DFT results

r²SCAN on r²SCAN+rVV10 geometries predicts that the reaction Si-H + NH3 → Si-NH2 + H2 of one molecule with one Si-H bond in hydrogenated amorphous silicon, with 10% H (modelled as H12Si108) (at one 1.5 Å bond picked for a low transition state, with the attacked Si bonded to H at 1.50, Si at 2.35, Si at 2.36 and Si at 2.38 Å, and the leaving H to 1 Si) (remark: not checked against measurements; a learned potential made the glass; other bonds change too; some cells of the glass have a lower form) has an encounter complex energy relative to the infinitely separated molecule and glass of -0.90 eV.
PBE0-D3(BJ) on r²SCAN+rVV10 geometries predicts that the reaction Hf-O + NH3 → Hf-NH2 + H-O of one molecule with one Hf-O bond in HfAl₂O₅ in the amorphous state (site selected for a low-lying product state, Hf–O distance 1.96 Å, first shell of 6 O for the attacked Hf and 2 Hf for the leaving O, Hf–O–Hf = 139°) (remark: not checked against measurements; a learned potential made the glass; other bonds change too; the search is unsure in glasses with a metal) has an encounter complex energy relative to the infinitely separated molecule and glass of 0.77 eV.
PBE0-D3(BJ) on r²SCAN+rVV10 geometries predicts that the reaction Hf-N + H2 → Hf-H + H-N of one molecule with one Hf-N bond in Hf₂Si₂O₅N₂ in the amorphous state (at one 2.01 Å Hf–N bond selected for a low transition-state energy, attacked Hf coordinated by 3 O and 2 N, leaving N by 4 Hf at 96°, 103° and 151° to that bond) (remark: not checked against measurements; a learned potential made the glass; the search is unsure in glasses with a metal) has an encounter complex energy relative to the infinitely separated molecule and glass of 0.02 eV.
r²SCAN+rVV10 gives the reaction Si-O + NH3 → Si-NH2 + H-O of one molecule with one Si-O bond in amorphous SiOₓ with x = 1.5 (modelled as Si44O66) (at one 1.63 Å bond picked for a low product, with the attacked Si bonded to 4 O, and the leaving O to 2 Si at an angle of 153° to the bond) (remark: not checked against measurements; the glass is a bond-switching model) an encounter complex energy relative to the infinitely separated molecule and glass of -0.40 eV.